Simulation summary

gaseous Ga(OMe)2⁻, singlet, anion of: dimethoxogallium by ωB97X-D3(BJ) => zero-point energy 2.206 eV
a-Si2N2O surface with 1.7 NH2 nm⁻², 3.4 OH nm⁻² and 3.4 NH nm⁻², reaction N-H* + BCl3 → N-BCl2* + HCl, supercell area of 1.18 nm² by ωB97M-V//r2SCAN+rVV10 (remark: not checked against measurements; its edge-sharing tetrahedra may be unusually reactive; one patch of a glass that a learned potential made; the slab has a lower form) => reaction energy from the separated reactants to the separated products -0.51 eV
GaI⁺ + Br + 2e⁻ channel in electron ionization of gaseous GaBrI by PBE0-D3(BJ)//ωB97X-D3(BJ) (remark: not checked against measurements) => thermochemical threshold Eth(0 K) 10.80 eV
gaseous Ga(CF3)2, name: bis(trifluoromethyl)gallium by ωB97X-D3(BJ) => zero-point energy 0.723 eV
the reaction Al(Me-amd)(C2H5)2* → Al(C2H5)2* + Me-amd* on Al/Co-terminated CoAl(110), Me-amd: N,N'-dimethylacetamidinate by r2SCAN+rVV10//rev-vdW-DF2 (remark: the same calculation in rev-vdW-DF2 missed its lab check; the slab's lower magnetic state isn't used) => reaction barrier measured from the adsorbed reactant 0.14 eV, saddle-point energy with respect to the gaseous reactant -2.06 eV
monoclinic HfO2 (space group P21/c), W on Hf's site next to a vacancy of O, in its lowest form at each charge by r²SCAN (remark: the supercell may bias an open shell's anisotropy; not checked against measurements) => lowest principal value of the force dipole tensor at defect charge q = -1, Fermi level at the top of the valence band (positive when it dilates the crystal) -6.3 eV, second-largest principal value of the elastic dipole tensor Pij at q = -1 with the Fermi level at the valence band edge (positive sign for expansion) 0.0 eV, highest elastic dipole principal value for the defect with charge -1, Fermi level at the top of the valence band (expansion positive) 4.2 eV
a free-standing (111) film of 3 cation layers cut from polar orthorhombic (Pca21) Hf0.5Zr0.5O2, polar axis c, Hf and Zr in alternate planes, with 4 H2O taken up on each face and 1 × (H⁺ taken off on the positive face and H⁺ added on the negative face) per 45 Å² cell by one-shot HSE06 on r2SCAN+rVV10 orbitals and geometries (remark: not checked against measurements) => surface energy σ (mean of both faces, relative to the crystal and free H2O at 0 K) -0.19 J/m², ΔE vs. bulk m-phase (P21/c) and free H2O at 0 K -22.4 meV per cation, bulk energy difference ΔE, parent phase minus monoclinic (P21/c) phase 66.1 meV per cation, change in total energy per cell when the adsorbate-free film takes up H2O (negative if stabilizing) -8.072 eV
quartz (SiO2) (space group No. 154), magnesium–vacancy complex (MgSi–VO), charge 0, atom: Mg with 3 O at 1.82 to 1.84 Å, part of the defect by HSE06 ΔSCF on r2SCAN geometries (remark: such values missed their lab check, which had only other elements; an unsure alignment; the frozen core may make Mg's shifts 10 to 20% too large) => Mg 2p core-level binding energy shift relative to substitutional Mg on the Si site in charge state -2 2.95 eV
non-crystalline InGaZnO4, O atom (of a hydroxyl; neighbours Ga at 1.91 Å (which has 5 O), In at 2.27 Å (6 O), In at 2.57 Å (6 O); H at 0.982 Å; 0.98 Å from the defect) at interstitial H (charge +1; as a hydroxyl; nearest metals Ga at 2.4 Å, In at 2.5 Å, In at 2.7 Å, In at 2.9 Å and In at 3.0 Å) by LAK ΔSCF on r2SCAN geometries (remark: a learned potential made the glass; without the cell's charged background, about 0.2 eV higher per unit of positive charge) => O 1s binding energy relative to the average for oxygen in the defect-free film 1.85 eV
LiNbO3 (space group No. 161), LiNbO3 structure, under uniaxial tensile stress along [10-11] by r²SCAN (remark: the structure may change to another form before the highest stress; past the first instability in r2SCAN) => energy relative to the unstrained structure at 22.5% tensile strain 134.0 meV atom⁻¹
thermal (plasma-free) ALD of Mo on Mo(321), Mo(C6H6)2 + H2O chemistry, doses: 10 Pa for 2 s then 100 Pa for 10 s, with 5 s purges by a mean-field microkinetic model on rev-vdW-DF2 (worse than guessing on published processes) (remark: this model missed its lab check; every site acts as a step edge in the model; the precursor already loosens a ligand as it lands; the model has no sink for the precursor's carbon, so any that stays limits growth; saturation is unsure, as dense layers rebuild the surface; rests on which adsorbates are assumed to crowd each other; the precursor may go on decomposing, so the real window may end far lower; the film may be impure) => minimum temperature of the ALD window, scanned from 50 to 400 °C 325 °C
the aqueous cleavage of the Si-C bond of SiF3-CH3 (a cluster model of a low-k organosilicate) by H3PO4, 3 further explicit waters, etchant at 1 mol/L, associative path by LC-ωPBE-D3(BJ)/SMD//B3LYP-D4 (remark: this method missed its lab check) => overall free-energy barrier ΔG‡ (25 °C, largest climb from the reactants or any earlier minimum) 158.5 kJ mol⁻¹, log10 of the Eyring rate constant per bond (s⁻¹) at 25 °C and 1 M etchant -15.0